Computed values

HSE06 ΔSCF on r2SCAN+rVV10 geometries run on bare monoclinic ZrO2(-111), surface O atom (bonded to 2 Zr, and to Mo of the adsorbate; 0.1 Å above the adsorbate-free surface's top heavy atom) beside intact adsorbed MoOCl4, coverage 0.75 per nm² (remark: its lab check passed, but had no case like this; partly dissociated, with a bond stretched by over 18%) finished: O 1s binding energy (referenced to the vacuum level of the adsorbate-free surface, calibrated to one measured line) = 536.05 eV, O 1s core-level shift with respect to the substrate line = 0.88 eV